With DD-RSH-CAM, we obtain for ZrRhSb (F-43m) (+0.5% biaxial strain in the (110) plane) a theoretical band-gap energy of 1.29 eV. Calculations on Al₃NPAs (P3m1) ((112̄0) in-plane biaxial strain of +0.5%) with TM yield a volume of 17.5 Å³ per atom. With PET-OMat-S (machine-learned potential), we obtain for RuAu (Fddd) a highest zone-center phonon frequency of the computed cell of 199.7 1/cm. With WC, we obtain for HfAuGa (F4̄3m) an average electron effective mass of 0.35 mₑ. With SevenNet-0 (machine-learned potential), we obtain for CaNiC (P4₂/mmc) (lattice fixed to that of CaNiN) a softest optical mode frequency at q = 0 (negative if unstable) of 99.49 1/cm. Calculations on MgCdZn₂O₄ (Cmmm) with GGA-PBEsol (remark: doubtful) yield a softest optical mode frequency at q = 0 (negative if unstable) of -80.83 1/cm, a mean clamped-ion dielectric constant of 5.229 and a directionally averaged long-wavelength refractive index of 2.287. Calculations on CoIr₃Sb₄TeSe₃ (R3) with MS2 yield a hole conductivity effective mass (directional harmonic mean) of 0.394 mₑ. With OFR2, we obtain for InGaP₂ (P3m1) (pressure: 0.5 GPa) a volume of 22.5 Å³ per atom.